Calculated properties

ordered Cd0.5Hg0.5S0.25Te0.75 (R3m) by mBEEF → theoretical band gap 0.0 eV
chalcopyrite CdSiAs2 (I-42d) by GGA-PBEsol → theoretical band gap 0.6 eV [expt.: band gap 1.52 eV (chalcopyrite, 300 K, direct, undoped)]
ordered LiSn0.5Ge0.5Te2 (Cm) by r²SCAN (remark: doubtful: it relaxed to a cell whose proportions differ from the given one's by over 8%) → theoretical band gap 0.9 eV
La2Rh4FeAs3 (P-4m2) by revTPSS → theoretical band gap 0.0 eV
Ti8NiHg3 (P4/mmm) by DFT-LDA → theoretical band gap 0.0 eV
CrCoPt2 (P4/mmm), +1.5% biaxial strain in the (001) plane by PBEsol+DMFT → theoretical band gap 0.0 eV
WPd2Cu (Fmmm) by OFR2 → theoretical band gap 0.0 eV
SnSi4O9 (C2) by GW (G₀W₀@r2SCAN) → theoretical band gap 5.5 eV
Pt2NiPdO8 (P-1) by r2SCAN+rVV10 → theoretical band gap 0.8 eV
GeAs4STe6 (P-3m1), +0.5% biaxial strain in the (0001) plane by HSE → theoretical band gap 0.5 eV
CoIn4 (Im-3m) by PBEsol+SOC → theoretical band gap 0.0 eV
ZrTaSiSn (P3m1) by GGA-PBEsol → theoretical band gap 0.0 eV